Calculated properties

## monoclinic (P21/c) HfO2 with In on 6.25% of the cation sites and compensating vacancies on 1.56% of the O sites, clamped to the polar phase's (001) plane at 0% biaxial strain, in its own lowest orientation, one quasi-random Hf30In2O63 cell
r²SCAN+rVV10 results
Bader charge of In (average): 2.00 e
Bader charge of Hf (average): 2.72 e
Bader charge of O (average): -1.36 e

## In-substituted m-phase HfO2 (P21/c) with an In cation fraction of 6.25% and a compensating O-vacancy fraction of 1.56%, relaxed lattice parameters and positions (zero stress), one Hf30In2O63 SQS, no configurational averaging
r²SCAN+rVV10 results
Bader charge of In (average): 2.00 e
Bader charge of Hf (average): 2.72 e
Bader charge of O (average): -1.36 e

## (In,Ta)-codoped HfO2 in the non-polar Pbcn phase, with In on 3.12% and Ta on 3.12% of cation sites, relaxed lattice parameters and positions (zero stress), one Hf30InTaO64 SQS, no configurational averaging
r²SCAN+rVV10 results
Bader charge of In (average): 2.04 e
Bader charge of Hf (average): 2.74 e
Bader charge of Ta (average): 3.06 e
Bader charge of O (average): -1.36 e

## Hf0.5Zr0.5O2 + 12.5 at.% In + 12.5 at.% Ta (cation basis), orthorhombic Pbca, antipolar, relaxed lattice parameters and positions (zero stress), one Hf12Zr12In4Ta4O64 SQS, no configurational averaging
r²SCAN+rVV10 results
Bader charge of In (average): 2.04 e
Bader charge of Hf (average): 2.73 e
Bader charge of Zr (average): 2.69 e
Bader charge of Ta (average): 3.04 e
Bader charge of O (average): -1.33 e

## ZrO2 + 6.25 at.% In + 6.25 at.% Ta (cation basis), orthorhombic Pbca, antipolar, relaxed lattice parameters and positions (zero stress), one Zr28In2Ta2O64 SQS, no configurational averaging
r²SCAN+rVV10 results
Bader charge of In (average): 2.04 e
Bader charge of Zr (average): 2.69 e
Bader charge of Ta (average): 3.04 e
Bader charge of O (average): -1.34 e

## amorphous InGaZnO4 of low density (4.75 g/cm³)
r2SCAN meta-GGA results
remark: a learned potential made the glass
average Bader charge on In atoms: 1.93 e
average Bader charge on Ga atoms: 1.94 e
average Bader charge on Zn atoms: 1.31 e
average Bader charge on O atoms: -1.29 e

## charge-compensated In-doped HfO2, space group Pbcn (No. 60), 18.8% cation-site doping, 4.69% of O sites vacant, relaxed lattice parameters and positions (zero stress), one Hf26In6O61 SQS, no configurational averaging
r²SCAN+rVV10 results
Bader charge of In (average): 1.97 e
Bader charge of Hf (average): 2.73 e
Bader charge of O (average): -1.36 e

## tetragonal (P42/nmc) HfO2 co-doped with 12.5 at.% In and 12.5 at.% Ta (cation basis), relaxed lattice parameters and positions (zero stress), one Hf24In4Ta4O64 SQS, no configurational averaging
r²SCAN+rVV10 results
remark: the tetragonal cell is distorted, and is tetragonal only on average
Bader charge of In (average): 2.02 e
Bader charge of Hf (average): 2.74 e
Bader charge of Ta (average): 3.02 e
Bader charge of O (average): -1.34 e